Formula & Space group & Case & Functional & Remark & Result \\
\hline
indium zinc oxide (amorphous, 1 In per 1 Zn) & - & O atom (bonded to 4 In; 2.54 Å from the defect) at an O vacancy with one H 2.0 Å away (charge -1; as H on metal; the missing O was bonded to 3 In and 1 Zn; the metals nearest to the vacant site are Zn at 1.5 Å, In at 2.0 Å, In at 2.3 Å, In at 2.8 Å and In at 3.0 Å) & LAK on r2SCAN geometries & such values missed their lab check; a learned potential made the glass; it may ionize in a larger cell; metals trap two of the electrons, and in HSE06 such forms are almost never as stable as charge +1; the sign means little, as η is near 1 & quadrupole coupling C_Q of ¹⁷O -2.05 MHz \\
Ta2C & P-3m1 & Sb migration by the interstitial mechanism & optB86b-vdW on r2SCAN geometries & not checked against measurements & migration barrier (within the (001) plane) 3.22 eV; upper bound on the migration barrier (in all three dimensions) 4.05 eV; solution energy at the highest saddle (against bulk Sb) 11.32 eV; energy of the true interstitial above the lowest form, where it takes a host atom's site 1.10 eV; migration barrier as a true interstitial, never resting on a host atom's site 2.12 eV \\